## bare, unpassivated NiSi(010) (space group No. 62, Pnma setting, b shortest), surface Ni atom (bonded to H and 3 Si, and to Si of the adsorbate; 0.2 Å above the adsorbate-free surface's top heavy atom) beside intact adsorbed SiH2, coverage 0.89 per nm²
RPBE ΔSCF on r²SCAN+rVV10 geometries results
remark: its lab check passed, but had no case like this; the thin slab distorts; the surface is metastable, as it has a lower form; its calibration, in a metal, may not carry over; at best metastable, as a reacted form is lower; a bond of the surface opens
core-level Ni 2p3/2 binding energy (from the Fermi level, calibrated to one measured line): 852.82 eV